At the PET-OMAD-S (machine-learned potential) level, Cu2CdGeTe4 (space group I-42m) shows a shear modulus (Hill average) of 19.07 GPa, a Young's modulus (Hill average) of 50.84 GPa, an elastic constant C11 of 67.78 GPa, an elastic constant C12 of 43.48 GPa, an elastic constant C13 of 42.88 GPa and an elastic constant C33 of 63.12 GPa.
According to DFT-PBEsol, stannite Ag₂ZnSnTe₄ has a shear modulus (Hill average) of 14.74 GPa, a Young's modulus (Hill average) of 40.02 GPa, an elastic constant C11 of 58.02 GPa, an elastic constant C12 of 39.90 GPa, an elastic constant C13 of 41.01 GPa and an elastic constant C33 of 60.48 GPa.
At the HSE06+D3(BJ) level, La₃HF₂Cl₆ (space group #8) shows a shear modulus (Hill average) of 19.31 GPa, a Young's modulus (Hill average) of 49.02 GPa, a highest zone-centre vibration of the computed cell of 1115 cm⁻¹, an energy of mixing from LaHCl2 and LaFCl2 in the R3m structure of 0.286 meV/atom and a Poisson's ratio (Hill average) of 0.269.
According to DFT-PBEsol, CsZnSbBr₅Cl (space group #1) has a shear modulus (Hill average) of 4.72 GPa, a Young's modulus (Hill average) of 12.71 GPa, a highest zone-centre vibration of the computed cell of 218.5 cm⁻¹, an energy of mixing from CsZnSbCl6 and CsZnSbBr6 in the P312 structure of -0.246 meV/atom, a Poisson's ratio (Hill average) of 0.345 and a longitudinal speed of sound in a polycrystal of 2.298 km/s.